Na₄VO₄ (P1̄) by r²SCAN -> bulk modulus 57 GPa
K₃HSe₂O₈ (tripotassium hydrogen diselenate) (C2/c) by r²SCAN -> bulk modulus 26 GPa
BaBi₂W₂Mo₂O₁₆ (C2/c), NSP calculation by r²SCAN+rVV10 -> bulk modulus 54 GPa
sarcopside-type nickel phosphate by r²SCAN+U+rVV10 -> bulk modulus 117 GPa
HgBeTe₂ (I4̄2d) by r²SCAN -> bulk modulus 49 GPa
Pb2Ti4O9F2 (C2/m) by r²SCAN+rVV10 -> bulk modulus 135 GPa
CrGa₄ (Im3̄m) by r²SCAN -> bulk modulus 101 GPa
BaMnF₄ (barium manganese fluoride) (Cmc2₁) by r²SCAN+U -> bulk modulus 58 GPa
Ca₂VO₃ (P3̄m1) by r²SCAN+U -> bulk modulus 137 GPa
Tl2NiMn2O6 (R-3) by r²SCAN+U -> bulk modulus 30 GPa
Li₂Cd₂O₃ (C2/m) by r²SCAN -> bulk modulus 74 GPa
rock salt sodium fluoride (Fm3̄m) by r²SCAN -> bulk modulus 55 GPa; vs lab value: bulk modulus 49 GPa (cubic, polycrystal, 293 K)
MgTi₄N₅ (C2/m) by r²SCAN -> bulk modulus 266 GPa
Cu2NiTeO6 (Ibca) by r²SCAN+U+rVV10 -> bulk modulus 172 GPa
Zr₄Co₂In₄Ga (P2/m) by r²SCAN -> bulk modulus 104 GPa
Sb8Se3S9 (P-1) by r²SCAN+rVV10 -> bulk modulus 29 GPa
KLiTiF₆ (P312) by r²SCAN -> bulk modulus 31 GPa
YIn(PO₄)₂ (I4̄m2) by r²SCAN -> bulk modulus 152 GPa
Zr₄CuGe (P4/mcc) by r²SCAN -> bulk modulus 119 GPa
MnFeAl₄ (P4/mmm) by r²SCAN -> bulk modulus 116 GPa
Na₂Cu₂Si₄O₁₁·2H₂O (P1̄) by r²SCAN+rVV10 -> bulk modulus 76 GPa
Fe3Ni (P4/mmm) by r²SCAN -> bulk modulus 186 GPa
rock-salt YSb (Fm-3m) by PBEsol -> bulk modulus 66 GPa; vs lab value: bulk modulus 66 GPa (NaCl type)
Mn₅RhAs₃ (Amm2) by r²SCAN -> bulk modulus 87 GPa
Ba₂InNbO₆ (barium indium niobate) (Fm3̄m) by r²SCAN+rVV10 -> bulk modulus 162 GPa
Co2Al (P-3m1) by r²SCAN -> bulk modulus 176 GPa
Ag₃Hg₂In₃Te₈ (P4̄) by r²SCAN+rVV10 -> bulk modulus 44 GPa
Li₄ZnN₂ (R3̄m) by r²SCAN -> bulk modulus 70 GPa
beta-vanadium pentoxide by r²SCAN+rVV10 -> bulk modulus 66 GPa; vs lab value: V2O5 (Pmmn): bulk modulus 50 GPa
KCu₂Cl₃ (Immm) by r²SCAN+rVV10 -> bulk modulus 36 GPa
Th₃Si₂ (P4/mbm) by r²SCAN -> bulk modulus 92 GPa
Co₄AlGe₃ (R3) by r²SCAN -> bulk modulus 177 GPa